DFT results

pristine Ir(111), C atom (in CH2; bonded to 2 H, and to 2 Ir of the surface) of the adsorbed product of the step Me* → CH2* + H* (earlier: Me is adsorbed alone), surface coverage 0.98 nm⁻²
functional: r2SCAN ΔSCF on r2SCAN+rVV10 geometries
remark: not checked against measurements; the product may have lower forms
core-level C 1s binding-energy shift (relative to C bonded to 4 H in gaseous CH4, after adding the adsorbate-free surface's work function): -2.26 eV
initial-state part of the C 1s shift (relative to C bonded to 4 H in gaseous CH4, after adding the adsorbate-free surface's work function): 2.40 eV
final-state (screening) part of the C 1s shift (relative to C bonded to 4 H in gaseous CH4, after adding the adsorbate-free surface's work function): -4.66 eV